Compound; System; Theory; Remark; Result
unsupported (101) nanosheet comprising 6 cationic layers of t-HfO2 (P42/nmc); indexed on a 3.6 × 3.6 × 5.2 Å cell, 1×2 cell, bare, doped with 1 Si for Hf per 89 Å² cell, dopants in the outermost cation layer; LDA on r2SCAN+rVV10 geometries; "not checked against measurements; the doped film is only metastable"; "solution energy (taking up α-cristobalite and giving off monoclinic HfO2) 0.920 eV per Si; change on doping in the vacuum-level step (face near the dopants minus far face) 0.56 eV"
substrate-free Hf0.5Zr0.5O2 film with a thickness of 6 cation layers, cut parallel to the (100) plane of the polar Pca21 crystal; polar axis c, Hf and Zr in alternate planes, 1×2 cell, bare, doped with 1 Si for Hf per 51 Å² cell, dopants in the outermost cation layer at the face with the lower vacuum level before doping; one-shot HSE06 on r2SCAN+rVV10 orbitals and geometries; "not checked against measurements; the doped film is only metastable"; solution energy (taking up α-cristobalite and giving off monoclinic HfO2) 0.165 eV per Si